{"formula": "rhombohedral Sn4GeSTe4", "sg": "R3m", "xc": "PET-OMat-S (machine-learned potential)", "enthalpy of formation [eV atom⁻¹]": -0.26}
{"formula": "trigonal In2NSb", "sg": "P3m1", "xc": "SevenNet-l3i5 (machine-learned potential)", "enthalpy of formation [eV atom⁻¹]": 0.24}